PBE+D3(BJ) gives vanadium at the Mo position (site 1 of 3) in NbMo₃S₈ (niobium molybdenum sulfide) [Pmm2, #25] (1 of 6 replaced) (remark: doubtful) a density of states within about 0.4 eV of the Fermi level of 0.359 states/eV per atom. r²SCAN+rVV10 predicts that Ba₄FeNiO₈ (barium iron nickel oxide) [Pc, #7] has a density of states within about 0.4 eV of the Fermi level of 0.234 states/eV per atom, a spin polarisation near the Fermi level of 86.58 % and a largest spin moment on one atom of 2.691 μB. PBEsol predicts that Ni at the Pd position in CsCl-type LiPd (1 of 16 replaced) has a density of states within about 0.4 eV of the Fermi level of 0.395 states/eV per atom. PBE predicts that lanthanum hexaboride [Pm-3m, #221] (remark: doubtful) has a density of states within about 0.4 eV of the Fermi level of 0.121 states/eV per atom. LDA gives In at the Cu position in Sn₃CuO₄ (tin copper oxide) [P4mm, #99] (1 of 4 replaced) a density of states within about 0.4 eV of the Fermi level of 0.193 states/eV per atom. PBEsol predicts that a neutral vacancy on the C sublattice in Ga₁₃C₂ (gallium carbide) [R-3m, #166] (calculated in a cell of 30 atoms) has a density of states within about 0.4 eV of the Fermi level of 0.283 states/eV per atom. Experiment gives MnS2 (pyrite, Pa-3) an ordered moment of 5 μB (for Mn). LDA gives manganese disulphide [Pa-3, #205] a density of states within about 0.4 eV of the Fermi level of 0.770 states/eV per atom, a spin polarisation near the Fermi level of -94.65 % and a largest spin moment on one atom of 1.150 μB. LDA gives Se at the S position in TaNbS₈ (tantalum niobium sulfide) [P422, #89] (doped with 12.5% selenium) a density of states within about 0.4 eV of the Fermi level of 0.252 states/eV per atom. PBE predicts that FeB-type TiSi [Pnma] has a density of states within about 0.4 eV of the Fermi level of 0.405 states/eV per atom. LDA predicts that Ni₆MoSi₆ (nickel molybdenum silicide) [P6/mmm, #191] (remark: doubtful) has a density of states within about 0.4 eV of the Fermi level of 0.432 states/eV per atom. r2SCAN predicts that Sc at the Ta position in TaNbC₂ (tantalum niobium carbide) [R-3m, #166] (1 of 8 replaced) has a density of states within about 0.4 eV of the Fermi level of 0.319 states/eV per atom. PBE+D3(BJ) gives ZrSnSe₄ (zirconium tin selenide) [P2/m, #10] (-3% biaxial strain in the (100) plane (hexagonal {0001})) (remark: doubtful) a density of states within about 0.4 eV of the Fermi level of 0.223 states/eV per atom. r²SCAN+D3(BJ) gives hafnium silicon telluride [P4/nmm, #129] a density of states within about 0.4 eV of the Fermi level of 0.208 states/eV per atom. GFN1-xTB (tight binding) gives a neutral C-on-Si antisite in Ge₂SiC [P-4m2, #115] (calculated in a cell of 32 atoms) a density of states within about 0.4 eV of the Fermi level of 0.108 states/eV per atom. r²SCAN+SOC predicts that a neutral Th self-interstitial in ThRhSi₃ (thorium rhodium silicide) [I4mm, #107] (calculated in a cell of 25 atoms) has a density of states within about 0.4 eV of the Fermi level of 0.364 states/eV per atom. r2SCAN predicts that a neutral vacancy on the Si sublattice (next to 2 C) in Si₅C₄Ge [Cm, #8] (calculated in a cell of 30 atoms) has a density of states within about 0.4 eV of the Fermi level of 0.131 states/eV per atom.